With r2SCAN+rVV10, we obtain for PtIr2NiSi4 in Pm (remark: doubtful: it includes the strain energy of another functional's geometry) a formation energy from the elements of -0.71 eV per atom.
With SevenNet-l3i5 (machine-learned potential), we obtain for Ge2Se3Sn in P-3m1, #164 a formation energy from the elements of -0.28 eV per atom.
With DFT (PBE), we obtain for HfTiC2 in P4/mmm a formation energy from the elements of -0.87 eV per atom.
With MACE-MPA-0 (machine-learned potential), we obtain for HfSe2Te2Zr in P2/m, #10 (remark: doubtful: it relaxed to a cell whose proportions differ from the given one's by over 8%) a formation energy from the elements of -1.10 eV per atom.
With DFT (PBEsol), we obtain for K3SbTe4 in I-43m, #217 a formation energy from the elements of -0.62 eV per atom.
Calculations on Au5AgSn6 in P-3m1 with vdW-DF yield a formation energy from the elements of -0.02 eV per atom.
With MACE-MPA-0 (machine-learned potential), we obtain for Ba2BeO3 in Cmce a formation energy from the elements of -2.67 eV per atom.
Calculations on lithium tin molybdenum oxide (Li2SnMoO6) in R-3, #148 with DFT-LDA yield a formation energy from the elements of -2.28 eV per atom.
With r2SCAN meta-GGA, we obtain for GeO8SiSn2 in R3m, #160 a formation energy from the elements of -1.83 eV per atom.
With r2SCAN meta-GGA, we obtain for cubic magnesium stannide a formation energy from the elements of -0.26 eV per atom. As measured, Mg2Sn (Fm-3m) has a formation enthalpy of -18.3 kcal/mol (298 K).
With rSCAN, we obtain for PbSiCSn in Pmm2 (remark: doubtful: it includes the strain energy of another functional's geometry) a formation energy from the elements of 0.39 eV per atom.
With DFT (PBE), we obtain for TaNbMo2Co12 intermetallic in P-6m2, #187 a formation energy from the elements of -0.14 eV per atom.
Calculations on CoNiGeSi in Pmm2 with MS2 (remark: doubtful: it includes the strain energy of another functional's geometry) yield a formation energy from the elements of -0.23 eV per atom.
With DFT (PBE), we obtain for BMn4MoP in Cmc2_1, #36 a formation energy from the elements of -0.31 eV per atom.
Calculations on hafnium tantalum silicide (HfTa3Si4) in Pmma, #51 with r2SCAN meta-GGA (remark: doubtful: it includes the strain energy of another functional's geometry) yield a formation energy from the elements of -0.27 eV per atom.
Calculations on CGe4Si3 in Pm, #6 with PET-OMAD-S (machine-learned potential) yield a formation energy from the elements of 0.25 eV per atom.
With r2SCAN meta-GGA, we obtain for Ge3Si5Sn2 in R3m, #160 (remark: doubtful: it includes the strain energy of another functional's geometry) a formation energy from the elements of 0.13 eV per atom.
With r2SCAN meta-GGA, we obtain for LiAg intermetallic in Cmcm, #63 a formation energy from the elements of -0.14 eV per atom.
With DFT (PBEsol), we obtain for zirconium titanium molybdenum carbide (ZrTiMoC) in P-6m2, #187 a formation energy from the elements of -0.26 eV per atom.
Calculations on hafnium nickel germanide (HfNiGe) in F-43m, #216 with DFT (PBE) yield a formation energy from the elements of -0.74 eV per atom.
Calculations on Co2NiSn in Fm-3m with MACE-MPA-0 (machine-learned potential) yield a formation energy from the elements of 0.07 eV per atom.
With MACE-MPA-0 (machine-learned potential), we obtain for Ge4OSSeTe in Pm, #6 (remark: doubtful: it includes the strain energy of another functional's geometry) a formation energy from the elements of -0.36 eV per atom.
Calculations on ruthenium cobalt nickel silicide (RuCo2NiSi8) in C2/m, #12 with DFT (PBEsol) yield a formation energy from the elements of -0.50 eV per atom.
Calculations on tantalum niobium carbide (Ta3Nb2C5) in I4/mmm, #139 with PET-MAD-S 1.6 (machine-learned potential) yield a formation energy from the elements of -0.72 eV per atom.
Calculations on Se3TaTeW in P3m1, #156 with r2SCAN+rVV10 (remark: doubtful: it includes the strain energy of another functional's geometry) yield a formation energy from the elements of -0.61 eV per atom.
Calculations on CaV2O6 in C2/m with BLYP yield a formation energy from the elements of -2.88 eV per atom. In experiments on CaV2O6 (C2/m), the formation enthalpy is -2330 kJ/mol (298 K).
With PET-OMat-S (machine-learned potential), we obtain for Pr2SnAu2 intermetallic in P4/mbm, #127 a formation energy from the elements of -0.82 eV per atom.
With DFT (PBEsol), we obtain for GePb2Sn in R3m, #160 a formation energy from the elements of 0.23 eV per atom.
With PBE+D4, we obtain for Ga2SSe in P-6m2, #187 a formation energy from the elements of -0.62 eV per atom.
With r2SCAN+D3(BJ)-ATM, we obtain for Ta2Nb3P5 in R-3m (remark: doubtful: it includes the strain energy of another functional's geometry) a formation energy from the elements of -0.65 eV per atom.
Calculations on copper gallium oxide in P4mm, #99 with PBE+D3(BJ) yield a formation energy from the elements of -0.71 eV per atom.
With PET-MAD-S 1.6 (machine-learned potential), we obtain for palladium aluminum germanide (Pd4Al3Ge) in R3, #146 a formation energy from the elements of -0.78 eV per atom.